When PSeCl (P2₁/m) is calculated with rev-vdW-DF2, the mean distance from the P site to its 6 nearest neighbours is 2.603 Å.